Simulation summary

compound & space group & theory & E$_{form}$ [eV/atom] \\
\hline
LiZrPdAl & F-43m & WC & -0.65 \\
MgZnSSe & Pmm2 & DFT (r2SCAN) & -1.22 \\